Crystal & Symmetry & Functional & Result \\
\hline
NbS$_{2}$ & R$\bar{3}$m, #166 & DFT-LDA & mean atomic volume 18.5 Å3/atom \\
HfAl$_{2}$PbSe$_{6}$ & R$\bar{3}$, #148 & LAK & calculated band gap 1.85 eV \\